First-principles data

| formula | space group | case | functional | remark | exciton binding energy (lowest direct state) [eV] |
|---|---|---|---|---|---|
| Al2TeSe4 | #87 | [110] axis strained uniaxially by -2% | G0W0+BSE | doubtful: the k-mesh, or the interpolation on it, may be too coarse | 0.382 |